Calculated properties

compound & space group & system & theory & result & measured \\
\hline
Rb3AgAu3 & Imm2 & - & r²SCAN+rVV10 & volume 30 Å³ per atom & - \\
Cu2V2O7 & P21/c & gap: HSE06, wavelength: 193, period: 100, width: 27, height: 150 & Meep, on r²SCAN+U with the gap of HSE06 & wire-grid extinction ratio at 193 nm 48.0 dB; wire-grid transmittance at 193 nm 35 % & - \\
LiSrAlSb2 & P2/m & (11-1) surface & r²SCAN & ionization energy 4.0 eV & - \\
Ti6O & P-31c & - & r²SCAN & density 4.73 g/cm³; energy above competing phases -12 meV/atom; cohesive energy 5.31 eV/atom; states at Fermi level 0.53 per eV per atom & - \\
AgSi$_{2}$SbAs$_{2}$ & Cmc2$_{1}$ & (110)-oriented surface & r²SCAN+rVV10 & surface energy 0.5 J/m² & - \\
NiMn2F6 & R3 & - & r²SCAN+U & volume 13 Å³ per atom & - \\
AuCsSi$_{2}$Cl$_{6}$ & Pa$\bar{3}$ & - & r²SCAN & density 3.29 g/cm³; energy above competing phases 23 meV/atom; cohesive energy 3.46 eV/atom & - \\
TaW5O18(NO2) & Cm & - & r²SCAN+U & magnetic moment 0.0 μB per atom & - \\
SrY2Te3 & Immm & - & r²SCAN & least plasma energy over polarisations 3.79 eV; ratio of the second-greatest to the greatest of the three principal plasma energies 0.94; share of sunlight that a flat surface absorbs 56 %; transmittance of daylight through a film 200 nm thick 8 %; plasmonic quality −ε1/ε2 at 555 nm 0.00; reflectance at 555 nm 10 % & - \\
Ir$_{4}$BaGe$_{4}$ & I4/m & - & r²SCAN & shear modulus 31 GPa; Young's modulus 86 GPa & - \\
LiRhGeO4 & Imma & - & HSE & theoretical least direct gap 3.81 eV & - \\
Al$_{3}$MgSiN$_{5}$ & P2$_{1}$ & - & r²SCAN+rVV10 & theoretical band gap 4.9 eV & - \\
Al$_{2}$Ga$_{2}$PbO$_{7}$ & C2/c & - & r²SCAN & formation energy -2.4 eV per atom & - \\
Ga$_{3}$N$_{2}$O$_{2}$F$_{11}$ & P2$_{1}$/c & element: N & the Bethe-Salpeter equation for an X-ray absorption spectrum (on r²SCAN's bands) & cross-section at the first peak of the N K edge by the Bethe-Salpeter equation 16.89 Mb & - \\
CrAl$_{19}$O$_{30}$ & P1 & - & r²SCAN+U & shear modulus 162 GPa; Young's modulus 401 GPa & - \\
NiVAs & Pnma & - & r²SCAN & share of sunlight that a flat surface absorbs 47 %; transmittance of daylight through a film 200 nm thick 0.00 %; plasmonic quality −ε1/ε2 at 555 nm 0.00; reflectance at 555 nm 50 % & - \\
PbPd3O8 & Pm & - & HSE & theoretical band gap 1.8 eV & - \\
NaC$_{6}$ & Pmmm & (001)-oriented surface & r²SCAN & work function 2.7 eV & - \\
Be$_{4}$Ac$_{3}$SmO$_{10}$ & P1 & (10$\bar{1}$)-oriented surface & r²SCAN & surface energy 1.3 J/m² & - \\
CuPt-ordered GaAlAs2 & R3m & - & Boltzmann equation in the hybrid HSE06 & share of the lattice thermal conductivity that is tunnelling between modes at 300 K by the Boltzmann equation in HSE06 0.18 %; ratio of the lattice thermal conductivity in HSE06 at 300 K in the best direction to that in the worst 1.2; lattice thermal conductivity in HSE06 at 300 K in the worst direction 39.24 W/(m K); mean width of the phonons, as a share of their frequency, in HSE06 at 300 K 0.3 %; mean lattice thermal conductivity at 300 K by the Boltzmann equation in HSE06 44.04 W/(m K) & Al0.5Ga0.5As (alloy, F-43m): thermal conductivity = 11 W/(m K) (alloy) \\
SnPd$_{2}$Mg & Fm$\bar{3}$m & - & r²SCAN & formation energy -0.7 eV per atom & - \\
Rb$_{3}$O & P6$_{3}$/mcm & - & optB86b-vdW & density 2.29 g/cm³; energy above competing phases 8 meV/atom; states at Fermi level 0.44 per eV per atom & - \\
FeIrO2 & R-3m & - & r²SCAN+U & largest atomic moment 3.84 μB; magnetisation 1.13 T; size of the spin polarisation at Fermi level 41 %; lead of parallel spins over the best other order 32 meV per magnetic atom & - \\
NbZrS$_{4}$ & P$\bar{3}$m1 & - & r²SCAN+rVV10 & formation energy -1.4 eV per atom & - \\